Computed values

Within PBE0-D3(BJ), the gas-phase reaction Si(NMe2)3(StBu) → Si(NMe2)3 + StBu is found to have a Si-S distance to the leaving ligand in the reactant of 2.150 Å, a total Wiberg-Mayer bond order to the leaving ligand of 0.89, a relaxed force constant of the bond that breaks of 211 N/m, a Bader charge on the leaving ligand in the reactant of -0.71 e and an electronic dissociation energy to unrelaxed fragments of 389 kJ/mol.